Computed values

r2SCAN+D3(BJ) predicts that tetragonal ordered AlAs$_{0.5}$P$_{0.5}$ [P$\bar{4}$m2, tetragonal] has a ΔE$_{mix}$ vs. F$\bar{4}$3m AlP and F$\bar{4}$3m AlAs of 6.808 meV atom⁻¹.